MS-PBEl run on Ta5Ru in P4/mmm, (110) surface, 4.5 Å film finished: density of states within about 0.2 eV of the Fermi energy = 1.266 states/eV per atom
r2SCAN+SOC run on AuRh2Y4 (10-11) surface in R-3m, #166, d_slab = 4.1 Å (remark: doubtful) finished: density of states within about 0.2 eV of the Fermi energy = 0.969 states/eV per atom
HSE03 run on RhNb (010) surface in P21/m, #11, d_slab = 13.6 Å finished: density of states within about 0.2 eV of the Fermi energy = 0.776 states/eV per atom
r2SCAN-L run on AgSn4Se5 in I4/m, (110) surface, 13.0 Å film finished: density of states within about 0.2 eV of the Fermi energy = 0.350 states/eV per atom
r2SCAN+SOC run on Au2RhY (100) surface in I-4m2, #119, d_slab = 12.5 Å finished: density of states within about 0.2 eV of the Fermi energy = 0.389 states/eV per atom
HSE06 run on Zn4Sc2YMg (10-10) surface in R-3m, #166, d_slab = 6.8 Å finished: density of states within about 0.2 eV of the Fermi energy = 0.585 states/eV per atom
r2SCAN run on SnPtCa in P-62m, #189 finished: density of states within about 0.2 eV of the Fermi energy = 0.389 states/eV per atom
PBEsol run on NiCrN2 (110) surface in I-42d, #122, d_slab = 9.1 Å finished: density of states within about 0.2 eV of the Fermi energy = 0.589 states/eV per atom, spin polarisation in the vicinity of the Fermi level = 15.52 %, maximum spin magnetic moment on a single atom = 0.479 Bohr magnetons